| Formula | Symmetry | Functional | Result |
|---|---|---|---|
| Cs2RbMnCl6 | I4/mmm | r2SCAN+U+rVV10 | nearest neighbours (Mn–Cl) 2.31 Å; nearest neighbours (Rb–Cl) 3.02 Å; nearest neighbours (Cs–Cl) 3.78 Å |
| Co3GaSn5 | C2/m | r²SCAN | resistivity times mean free path along worst axis 52.0 ×10⁻¹⁶ Ω m²; spin polarisation of current 56 % |
| intermetallic Mn2Fe3Ga3 | Pmmm | r²SCAN | plasma frequency 4.59 eV; rms Fermi velocity 4.58 ×10⁵ m/s; resistivity times mean free path 13.0 ×10⁻¹⁶ Ω m²; lowest plasma frequency 3.96 eV; highest plasma frequency 5.41 eV; resistivity times mean free path along best axis 10.5 ×10⁻¹⁶ Ω m² |
| HfTaB2 (hafnium tantalum boride) | Amm2 | r²SCAN | plasma frequency 5.08 eV; rms Fermi velocity 6.32 ×10⁵ m/s; resistivity times mean free path 12.5 ×10⁻¹⁶ Ω m²; lowest plasma frequency 3.64 eV; highest plasma frequency 6.96 eV; resistivity times mean free path along best axis 6.93 ×10⁻¹⁶ Ω m² |